DFT results

r2SCAN+rVV10 predicts that one Pt atom on free-standing monolayer 1H-MoS2 with O in place of one S of the upper face (at the transition state for passing through) has a minimum Pt–Mo separation of 2.40 Å and an energy required to deform the sheet of 7.17 eV.